DFT (PBEsol) run on CdMg2CaTe3Se [Immm] finished: isotropic shear modulus μ (Hill approximation) = 28.18 GPa, Hill-averaged Young's modulus = 71.35 GPa, maximum phonon frequency at Γ (simulation cell) = 220.7 1/cm, Poisson's ratio (Voigt–Reuss–Hill average) = 0.266, polycrystalline longitudinal sound velocity = 4.118 km s⁻¹, transverse wave speed cT in a polycrystalline solid = 2.326 km s⁻¹
PET-OMAD-S (machine-learned potential) run on InGaS2 [P21/m] finished: isotropic shear modulus μ (Hill approximation) = 10.61 GPa, Hill-averaged Young's modulus = 25.72 GPa, Poisson's ratio (Voigt–Reuss–Hill average) = 0.212, polycrystalline longitudinal sound velocity = 2.741 km s⁻¹, transverse wave speed cT in a polycrystalline solid = 1.657 km s⁻¹, Debye temperature from elastic constants = 182.4 K
SevenNet-0 (machine-learned potential) run on Zr4InC2S [P-6m2] finished: isotropic shear modulus μ (Hill approximation) = 49.19 GPa, Hill-averaged Young's modulus = 130.9 GPa, elastic stiffness c11 = 191.2 GPa, elastic stiffness c12 = 86.95 GPa, elastic stiffness c13 = 101.0 GPa, elastic stiffness c33 = 199.9 GPa
PET-MAD-S 1.6 (machine-learned potential) run on Pt2Ta [I4/mmm] finished: isotropic shear modulus μ (Hill approximation) = 55.82 GPa, Hill-averaged Young's modulus = 154.8 GPa, elastic stiffness c11 = 261.5 GPa, elastic stiffness c12 = 251.1 GPa, elastic stiffness c13 = 157.2 GPa, elastic stiffness c33 = 399.9 GPa
PET-OMat-S (machine-learned potential) run on MgCd3PdPtCu6 [R3m] finished: isotropic shear modulus μ (Hill approximation) = 39.01 GPa, Hill-averaged Young's modulus = 104.5 GPa, maximum phonon frequency at Γ (simulation cell) = 293.0 1/cm, excess enthalpy over a mechanical mixture of R-3m Mg4PdPtCu6 and R-3m Cd4PdPtCu6 = -14.88 meV per atom, Poisson's ratio (Voigt–Reuss–Hill average) = 0.340, polycrystalline longitudinal sound velocity = 4.146 km s⁻¹
PET-OMat-S (machine-learned potential) run on SnSi2Ge3 [Pm] finished: isotropic shear modulus μ (Hill approximation) = 40.99 GPa, Hill-averaged Young's modulus = 100.0 GPa, Poisson's ratio (Voigt–Reuss–Hill average) = 0.220, Vickers hardness HV from an empirical formula = 6.190 GPa
SevenNet-l3i5 (machine-learned potential) run on Mn6Mo3CrV2 [I4mm] finished: isotropic shear modulus μ (Hill approximation) = 78.38 GPa, Hill-averaged Young's modulus = 212.7 GPa, maximum phonon frequency at Γ (simulation cell) = 290.1 1/cm, excess enthalpy over a mechanical mixture of P4/mmm VCr2Mn3 and P4/mmm VMo2Mn3 = -21.22 meV per atom, Poisson's ratio (Voigt–Reuss–Hill average) = 0.357, polycrystalline longitudinal sound velocity = 6.378 km s⁻¹
MACE-MPA-0 (machine-learned potential) run on Bi4Mg2EuSr [Cmcm] finished: isotropic shear modulus μ (Hill approximation) = 20.77 GPa, Hill-averaged Young's modulus = 51.22 GPa, maximum phonon frequency at Γ (simulation cell) = 236.9 1/cm, excess enthalpy over a mechanical mixture of I4/mmm EuMgBi2 and I4/mmm SrMgBi2 = 3.232 meV per atom, Poisson's ratio (Voigt–Reuss–Hill average) = 0.233, polycrystalline longitudinal sound velocity = 2.855 km s⁻¹
PET-OMAD-S (machine-learned potential) run on HgCd5S5Se [Pm] finished: isotropic shear modulus μ (Hill approximation) = 15.93 GPa, Hill-averaged Young's modulus = 43.80 GPa, maximum phonon frequency at Γ (simulation cell) = 289.3 1/cm, excess enthalpy over a mechanical mixture of R3m Cd6S5Se and R3m Hg6S5Se = -0.804 meV per atom, Poisson's ratio (Voigt–Reuss–Hill average) = 0.375, polycrystalline longitudinal sound velocity = 3.817 km s⁻¹
DFT (PBEsol) run on RbMgRhCl6 [P312] finished: isotropic shear modulus μ (Hill approximation) = 9.00 GPa, Hill-averaged Young's modulus = 23.46 GPa, elastic stiffness c11 = 41.35 GPa, elastic stiffness c12 = 16.36 GPa, elastic stiffness c13 = 12.23 GPa
DFT (PBEsol) run on RhLiRbF6 [P312] finished: isotropic shear modulus μ (Hill approximation) = 11.26 GPa, Hill-averaged Young's modulus = 29.63 GPa, elastic stiffness c11 = 42.15 GPa, elastic stiffness c12 = 19.99 GPa, elastic stiffness c13 = 18.35 GPa, elastic stiffness c33 = 43.87 GPa
PET-OMat-S (machine-learned potential) run on La8GeSe4S3 [R-3m] finished: isotropic shear modulus μ (Hill approximation) = 32.63 GPa, Hill-averaged Young's modulus = 84.31 GPa, elastic stiffness c11 = 109.3 GPa, elastic stiffness c12 = 38.14 GPa, elastic stiffness c13 = 55.37 GPa, elastic stiffness c33 = 91.74 GPa